First-principles data

| Formula | Symmetry | Case | Functional | Remark | Activation energy of diffusion with equilibrium vacancies, Hf-rich [eV] | Activation energy of diffusion with equilibrium vacancies, C-rich [eV] |
|---|---|---|---|---|---|---|
| C1 Hf1 | Fm3̄m, no. 225 | Os diffusion via vacancies, on C's site, paired with a vacancy of C, rich limits set by the pure elements or spontaneous vacancies, ignoring other compounds | optB86b-vdW on r²SCAN geometries | the same calculation in r2SCAN missed its lab check; diffusion in real samples may be far faster | 2.14 | 3.55 |